r2SCAN meta-GGA predicts that the Mg26ZnO27 (100) surface (Fm-3m) has a valence band maximum below the vacuum level of 5.30 eV.